DFT results

At the r2SCAN level, Zn diffusion along the Σ5 (310)[001] symmetric tilt grain boundary in fcc Rh (remark: this method missed its lab check; may depend on the cell's width) shows an E_m of the Zn interstitial/interstitialcy along [1-30] of 0.86 eV.